HSE06 predicts that EuBi₂O₄I (space group P4/mmm, no. 123) has an electronic permittivity of 5.77, a refractive index of 2.40, a birefringence of 0.185, a reflectance below the gap of 0.170 and an electronic polarisability of 22.1 Å³ per formula unit. r²SCAN predicts that La₃WO₆(BO₃) (space group P6₃, no. 173) has an electronic permittivity of 4.21, an ionic permittivity of 14.2, a refractive index of 2.05, a birefringence of 0.023, a reflectance below the gap of 0.119 and an electronic polarisability of 23.4 Å³ per formula unit. HSE06 predicts that Na2CoP2O7 (space group P42/mnm) has an electronic permittivity of 2.41, a refractive index of 1.55, a birefringence of 0.087, a reflectance below the gap of 0.047 and an electronic polarisability of 11.8 Å³ per formula unit. HSE06 gives Ag₄ZrS₄ (space group I4̄2m, no. 121) an electronic permittivity of 5.76, a refractive index of 2.40, a birefringence of 0.088, a reflectance below the gap of 0.169 and an electronic polarisability of 30.5 Å³ per formula unit. HSE06 gives Rb₄CdBr₆ (space group R3̄c, no. 167) an electronic permittivity of 2.80, a refractive index of 1.67, a birefringence of 0.001, a reflectance below the gap of 0.064 and an electronic polarisability of 35.0 Å³ per formula unit. HSE06 predicts that SrGeSe₃ (space group C2/m, no. 12) has an electronic permittivity of 6.09, a refractive index of 2.47, a birefringence of 0.282, a reflectance below the gap of 0.179 and an electronic polarisability of 20.7 Å³ per formula unit. r2SCAN+U and HSE06 gives PbNi(SeO₃)₂ (space group Cmc2₁, no. 36) an electronic permittivity of 3.89, an ionic permittivity of 12.7, a refractive index of 1.97, a birefringence of 0.113, a reflectance below the gap of 0.107 and an electronic polarisability of 17.0 Å³ per formula unit. HSE06 predicts that Cs₃AlGe₂O₇ (space group C2/c, no. 15) has an electronic permittivity of 2.64, a refractive index of 1.62, a birefringence of 0.023, a reflectance below the gap of 0.057 and an electronic polarisability of 21.6 Å³ per formula unit.